## gas-phase dissociative electron attachment e⁻ + Te(NMe2) → Te⁻ + NMe2
r²SCAN-D4//ωB97X-D3(BJ) results
remark: not checked against measurements
thermochemical threshold energy at 0 K: -0.15 eV

## the gas-phase dissociative ionization e⁻ + Hguan → guan + H⁺ + 2 e⁻, parent molecule: N,N'-diisopropyl-N'',N''-dimethylguanidine, guan: the neutral radical of the N,N'-diisopropyl-2-dimethylamidoguanidinato ligand
ωB97M-V//ωB97X-D3(BJ) results
thermochemical threshold energy at 0 K: 17.58 eV

## gas-phase electron-impact dissociative ionization FeBr(CO)₂ + e⁻ → Br⁺ + Fe(CO)₂ + 2e⁻
r²SCAN-D4//ωB97X-D3(BJ) results
remark: not checked against measurements; the double hybrid and the other functionals disagree; a ground state's spin is unsure
thermochemical threshold energy at 0 K: 15.65 eV

## the gas-phase dissociative electron attachment e⁻ + ZrOCl2 → ZrCl2 + O⁻
PBE0-D3(BJ)//ωB97X-D3(BJ) results
remark: not checked against measurements
thermochemical threshold energy at 0 K: 6.01 eV

## gas-phase dissociative electron attachment e⁻ + Hthd → (CH3)2CC(OH)CHC(O)C(CH3)3 + CH3⁻, parent molecule: 2,2,6,6-tetramethyl-3,5-heptanedione (enol)
ωB97M-V//ωB97X-D3(BJ) results
remark: not checked against measurements
thermochemical threshold energy at 0 K: 3.11 eV

## the gas-phase dissociative electron attachment e⁻ + TiCl3(NHMe) → TiCl2(NHMe)⁻ + Cl
ωB97M-V//ωB97X-D3(BJ) results
remark: not checked against measurements; unsure, as CCSD(T) disagrees
thermochemical threshold energy at 0 K: 2.65 eV

## gas-phase ion-pair formation e⁻ + tBu-dad → (CH3)3CNCH⁺ + (CH3)3CNCH⁻ + e⁻, parent molecule: 1,4-di-tert-butyl-1,4-diazabutadiene
B2GP-PLYP-D3(BJ)//ωB97X-D3(BJ) results
remark: not checked against measurements
thermochemical threshold energy at 0 K: 9.10 eV

## gas-phase DEA channel Ag(PF₃) + e⁻ → Ag⁻ + PF₃
r²SCAN-D4//ωB97X-D3(BJ) results
remark: not checked against measurements
thermochemical threshold energy at 0 K: -0.97 eV

## gas-phase DI channel e⁻ + ZrF₂Cl₂ → 2e⁻ + ZrF₂Cl⁺ + Cl
ωB97M-V//ωB97X-D3(BJ) results
remark: not checked against measurements
thermochemical threshold energy at 0 K: 12.90 eV

## gas-phase dissociative attachment (e + CoF(CO)₂ → CO + CoF(CO)⁻)
CCSD(T)//ωB97X-D3(BJ) results
remark: not checked against measurements
thermochemical threshold energy at 0 K: -0.88 eV

## the gas-phase dissociative ionization e⁻ + NiOCl → NiO + Cl⁺ + 2 e⁻
ωB97M-V//ωB97X-D3(BJ) results
remark: not checked against measurements
thermochemical threshold energy at 0 K: 16.58 eV

## gas-phase dissociative electron attachment e⁻ + GeMe3Br → GeMe3 + Br⁻
PBE0-D3(BJ)//ωB97X-D3(BJ) results
remark: not checked against measurements
thermochemical threshold energy at 0 K: 0.61 eV